We ran HSE06@PBE on a sheet of PbSe and found that its IP is 4.79 eV. We ran HSE06 on Sn6S3SeTe2 (P-1) and found that its calculated HOMO-LUMO gap is 0.000 eV.